At the DFT-r2SCAN level, AgMgBaGe2 in I-4m2, no. 119 shows an electron phonon coupling lambda of 0.25, a three lowest branches share of lambda of 23 %, a superconducting temperature of 0.00 K, a superconducting temperature anisotropic of 0.00 K, a Sommerfeld coefficient with phonon enhancement of 3.9 mJ/(K² mol of formula units) and a states of both spins at Fermi level of 0.26 per eV per atom.